{"formula": "the gas-phase ion-pair formation e⁻ + SiHF2Cl → SiF2Cl⁺ + H⁻ + e⁻", "xc": "PBE0-D3(BJ)//ωB97X-D3(BJ)", "remark": "not checked against measurements", "thermodynamic energy threshold E_thr at 0 K [eV]": 12.00}
{"formula": "gas-phase ion-pair formation e⁻ + GeMe2(CF3) → GeMe(CF3)⁻ + CH3⁺ + e⁻", "xc": "ωB97M-V//ωB97X-D3(BJ)", "remark": "not checked against measurements", "thermodynamic energy threshold E_thr at 0 K [eV]": 10.39}
{"formula": "gas-phase dissociative electron attachment e⁻ + SiH2=NH → SiH2⁻ + NH", "case": "parent molecule: silanimine", "xc": "PBE0-D3(BJ)//ωB97X-D3(BJ)", "remark": "not checked against measurements", "thermodynamic energy threshold E_thr at 0 K [eV]": 3.34}
{"formula": "reaction PdO2(g) + e⁻ → PdO(g) + O⁻(g)", "xc": "r2SCAN-D4//ωB97X-D3(BJ)", "remark": "not checked against measurements; a ground state's spin is unsure", "thermodynamic energy threshold E_thr at 0 K [eV]": 1.78}
{"formula": "gas-phase dissociative electron attachment e⁻ + Ir(MeCp)(C4H6) → Ir(C4H6) + MeCp⁻", "case": "ligand: butadiene", "xc": "ωB97M-V//ωB97X-D3(BJ)", "remark": "not checked against measurements", "thermodynamic energy threshold E_thr at 0 K [eV]": 3.94}
{"formula": "the gas-phase dissociative ionization e⁻ + HfPhCl3 → HfPhCl2 + Cl⁺ + 2 e⁻", "xc": "B2GP-PLYP-D3(BJ)//ωB97X-D3(BJ)", "remark": "not checked against measurements", "thermodynamic energy threshold E_thr at 0 K [eV]": 18.32}
{"formula": "gas-phase dissociative ionization e⁻ + HfCp(OH)2 → HfCp(OH) + OH⁺ + 2 e⁻", "xc": "PBE0-D3(BJ)//ωB97X-D3(BJ)", "remark": "not checked against measurements", "thermodynamic energy threshold E_thr at 0 K [eV]": 18.40}
{"formula": "gas-phase dissociative ionization e⁻ + ScCl2(OiPr) → ScCl2 + OiPr⁺ (rearranged) + 2 e⁻", "xc": "r2SCAN-D4//ωB97X-D3(BJ)", "remark": "not checked against measurements", "thermodynamic energy threshold E_thr at 0 K [eV]": 10.76}